Si substituting for In, with H added, near the a-HfO₂/a-In₃GaZn₂O₈ interface (3.3 Å into the a-In₃GaZn₂O₈ from interface 1) was studied in HISS (remark: one site in one model; shallow levels aren't counted), where its q for E_VBM ≤ EF ≤ E_CBM in a-In₃GaZn₂O₈ equals 2 e.
missing O atom with F added, near the boundary of amorphous Al₂O₃ on amorphous In₃GaZn₂O₈ (0.6 Å into the a-In₃GaZn₂O₈ from interface 2) was studied in r²SCAN (remark: one site in one model; shallow levels aren't counted), where its q for E_VBM ≤ EF ≤ E_CBM in a-In₃GaZn₂O₈ equals 1 e.